Calculated properties

Crystal	Symmetry	System	Theory	Remark	Result
tetragonal Al2 Ga1 In1 Sb4	No. 111	-	LDA	doubtful: the gap is so narrow that the bands may be inverted	conduction-band effective mass 0.11 m_e
tetragonal Fe2 H2 O1 S2 Sr2	No. 139	lattice fixed to that of Sr2Fe2OS2F2	r²SCAN+rVV10	-	magnetic moment per atom 0.89 Bohr magnetons per atom
Ti3Mo5	P4mm	-	HSEsol+SOC	doubtful	density of states within about 0.2 eV of the Fermi energy 0.700 states/eV per atom
rhombohedral Ca1 O6 Sc2 Zr1	No. 148	-	HISS	-	volume per atom 13.3 A^3/atom
tetragonal Mo1 O8 Si1 Y2	No. 82	-	HSE06	-	computed min. direct gap 3.876 eV
LiMoOsAl	F-43m	-	HSE12s	-	density of states within about 0.2 eV of the Fermi energy 0.054 states/eV per atom
trigonal C1 Si3	No. 156	-	PET-MAD-S 1.6 (machine-learned potential)	-	minimum optical phonon frequency ω_min at the Γ point (imaginary modes negative) 78.20 1/cm
trigonal Al4 As3 Ga2 N3	No. 156	-	r²SCAN+rVV10+SOC	-	formation energy per atom -0.51 eV per atom